* orthorhombic Sr₃Ga₁₁ [Immm]: r2SCAN free-carrier plasma energy without interband screening 4.83 eV, smallest principal Drude plasma energy ħω_p 4.11 eV, lowest plasmon energy ħω_pl 12.86 eV, plasmonic quality factor −ε1/ε2 at 633 nm 0.20, solar-weighted absorptance of an optically thick sample 32 %, daylight transmittance of a 10 nm film 17 %
* hexagonal Zr₃Rh₂AuAl₃ [P-62m]: r2SCAN free-carrier plasma energy without interband screening 3.18 eV, smallest principal Drude plasma energy ħω_p 1.12 eV, lowest plasmon energy ħω_pl 14.31 eV, solar-weighted absorptance of an optically thick sample 42 %, daylight transmittance of a 10 nm film 17 %, width of the energy range where the principal components of Re ε differ in sign 0.44 eV
* orthorhombic YMgAl₃ [Cmcm]: r2SCAN free-carrier plasma energy without interband screening 4.08 eV, smallest principal Drude plasma energy ħω_p 2.00 eV, lowest plasmon energy ħω_pl 14.21 eV, solar-weighted absorptance of an optically thick sample 36 %, daylight transmittance of a 10 nm film 14 %, width of the energy range where the principal components of Re ε differ in sign 0.00 eV
* orthorhombic Sc₂Zn₄Al₃ [Cmce]: r2SCAN free-carrier plasma energy without interband screening 3.96 eV, smallest principal Drude plasma energy ħω_p 3.01 eV, lowest plasmon energy ħω_pl 14.01 eV, plasmonic quality factor −ε1/ε2 at 633 nm 0.20, solar-weighted absorptance of an optically thick sample 36 %, daylight transmittance of a 10 nm film 21 %
* orthorhombic Ba₃Au₄In₄ [Immm]: r2SCAN free-carrier plasma energy without interband screening 3.38 eV, smallest principal Drude plasma energy ħω_p 3.30 eV, lowest plasmon energy ħω_pl 10.23 eV, plasmonic quality factor −ε1/ε2 at 633 nm 0.06, solar-weighted absorptance of an optically thick sample 41 %, daylight transmittance of a 10 nm film 27 %
* tetragonal Pt₆AuSn [P4/mmm]: r2SCAN free-carrier plasma energy without interband screening 5.19 eV, smallest principal Drude plasma energy ħω_p 4.73 eV, lowest plasmon energy ħω_pl 23.56 eV, plasmonic quality factor −ε1/ε2 at 633 nm 0.27, solar-weighted absorptance of an optically thick sample 33 %, daylight transmittance of a 10 nm film 18 %
* monoclinic Sc₂Ru₃Ga₂ [C2/m]: r2SCAN free-carrier plasma energy without interband screening 2.43 eV, smallest principal Drude plasma energy ħω_p 2.23 eV, lowest plasmon energy ħω_pl 15.20 eV, solar-weighted absorptance of an optically thick sample 44 %, daylight transmittance of a 10 nm film 21 %, width of the energy range where the principal components of Re ε differ in sign 0.00 eV
* hexagonal La₃N₂Br [P6₃/mmc]: r2SCAN free-carrier plasma energy without interband screening 2.87 eV, smallest principal Drude plasma energy ħω_p 0.66 eV, lowest plasmon energy ħω_pl 11.00 eV, plasmonic quality factor −ε1/ε2 at 633 nm 0.26, solar-weighted absorptance of an optically thick sample 58 %, daylight transmittance of a 10 nm film 82 %